At the r²SCAN level, Ga4B3P7 (Imm2) shows a theoretical density of 3.875 g/cm³, a nearest-neighbor distance averaged over all atoms of 2.103 Å, a lattice parameter a of 3.539 Å, a lattice parameter b of 24.77 Å, a c of 5.162 Å and a ⟨dNN⟩ (Ga site, 4-fold coordination) of 2.318 Å. According to MS-PBEl, tetragonal Fe4ZrHf3 (P4/mmm, tetragonal) (sheared by +1.12% between the [110] and [001] axes) has a theoretical bandgap of 0.00 eV. At the LDA level, rhombohedral SnGa2ZnO6 (R3, rhombohedral) shows a me* of 0.21 m_e. According to r2SCAN+SOC, SrO2 (I4/mmm) has a theoretical min. direct gap of 3.471 eV.